First-principles data

## SrZn3Ga9 (space group C2/m)
HISS results
density of states within about 0.4 eV of the Fermi level: 0.283 states/eV per atom